Simulation summary

According to DFT (r2SCAN), Cr at the Σ5 symmetric tilt grain boundary with [001] tilt axis and (310) GB plane in bcc Mo (interstitial site of lowest energy, 1 impurity atom per 0.78 nm²) (remark: this method missed its lab check) has a segregation energy from a substitutional site in bulk Mo (negative if bound) of 1.00 eV.
At the DFT (r2SCAN) level, an O atom (neighbours Zn at 1.94 Å (which has 3 O), Zn at 2.03 Å (4 O), In at 2.19 Å (6 O), In at 2.28 Å (6 O); 2.77 Å from the defect) at an O vacancy holding one H (charge -1; as H on metal; the missing O was bonded to 4 Zn; nearest metals Zn at 1.8 Å, Zn at 1.8 Å, Zn at 2.0 Å, Zn at 2.1 Å and Zn at 2.9 Å) in In-Zn-O in the amorphous phase (In:Zn at. ratio 1:2) (remark: not checked against measurements; a learned potential made the glass; it may ionize in a larger cell; metals trap two of the electrons, and in HSE06 such forms are almost never as stable as charge +1; without the cell's charged background, about 0.2 eV higher per unit of positive charge; with the core hole its sign may differ) shows an initial-state O 1s binding-energy shift (relative to its element's mean in the defect-free film) of 0.31 eV and an initial-state O 1s binding-energy shift (relative to the same atom without the defect) of 0.27 eV.